Calculated properties

| Formula | Case | Theory | Remark | Result |
|---|---|---|---|---|
| SiO2/Si(110) interface | O vacancy (charge 0; 3.4 Å into the amorphous SiO2 from the interface; nearest its centre are Si at 1.4 Å, Si at 1.4 Å and O at 2.4 Å) in a stack | PBEsol on HSE06 geometries | atoms' shifts narrowly missed their lab check; one small model of the interface | initial-state Si 2p binding-energy shift caused by the defect (one atom 4.1 Å from the defect's centre) -0.02 eV |
| Si3N4/Si(001) interface | Si vacancy (charge -1; spin moment 1 μB; 9.3 Å into the Si from the interface; nearest its centre are Si at 0.9 Å, Si at 2.1 Å and Si at 2.2 Å) in a stack | PBEsol on HSE06 geometries | atoms' shifts narrowly missed their lab check; one small model of the interface | initial-state Si 2p binding-energy shift caused by the defect (mean over 2 atoms 3.6 Å from the defect's centre) -0.10 eV; initial-state Si 2p binding-energy shift caused by the defect (one atom 3.7 Å from the defect's centre) -0.14 eV; initial-state Si 2p binding-energy shift caused by the defect (one atom 3.8 Å from the defect's centre) -0.25 eV; initial-state Si 2p binding-energy shift caused by the defect (mean over 4 atoms 3.9 Å from the defect's centre, the 3rd highest in value of 3 sorts there) -0.35 eV; initial-state Si 2p binding-energy shift caused by the defect (one atom 3.9 Å from the defect's centre, the 2nd highest in value of 3 sorts there) -0.26 eV; initial-state Si 2p binding-energy shift caused by the defect (one atom 3.9 Å from the defect's centre, the highest in value of 3 sorts there) -0.17 eV |
| HfO2 with an interfacial layer of SiO2 on Si0.5Ge0.5(001) strained to match silicon | O vacancy (charge 0; 2.3 Å into the amorphous SiO2 from the Si0.5Ge0.5/SiO2 interface at the channel's upper face; nearest its centre are Si at 1.2 Å, Si at 1.4 Å and O at 2.2 Å) in a stack | PBEsol on HSE06 geometries | atoms' shifts narrowly missed their lab check; one small model of the interface; the alloy is an ordered stand-in | initial-state Si 2p binding-energy shift caused by the defect (mean over 2 atoms 3.8 Å from the defect's centre) 0.07 eV; initial-state O 1s binding-energy shift caused by the defect (one atom 3.9 Å from the defect's centre) 0.00 eV |